Computed values

Q: What does PET-OMat-S (machine-learned potential) give for B₃AlAs₄ [Amm2, #38]?
A: The elastic Debye temperature θD is 519.7 K.

Task: estimate the GGA-PBEsol result for Sn₇S₅Se₂ [C2/m, #12].
Answer: enthalpy of formation -0.46 eV atom⁻¹

Task: estimate the DD-PBE0 result for CO₂ [Cmce, #64] (at 0.5 GPa).
Answer: theoretical band gap 11.75 eV

Q: What does SevenNet-0+D3(BJ) (machine-learned potential) give for ScSiTe₃ [R-3, #148]?
A: The enthalpy of formation is -0.70 eV atom⁻¹.

Q: What does GGA-PBEsol give for WNi₇ [P-6m2, #187]?
A: The mean atomic volume is 11.0 Å³/atom.

Task: estimate the HSEsol result for Sn₉Si₇ [P3m1, #156] (at 4 GPa).
Answer: theoretical band gap 0.00 eV

Task: estimate the MACE-MPA-0 (machine-learned potential) result for KRbLa₂O₄ [P-6m2, #187].
Answer: elastic tensor component C44 18.38 GPa, polycrystalline Poisson's ratio ν (Hill average) 0.276, longitudinal wave velocity of the polycrystalline aggregate 4.662 km s⁻¹, transverse acoustic velocity vT in polycrystalline form 2.594 km s⁻¹ and elastic Debye temperature θD 318.5 K

Q: What does DFT-LDA give for AlB2NSb2 [P3m1]?
A: The density of states N(E) averaged over approximately EF ± 0.2 eV is 0.075 states/eV per atom.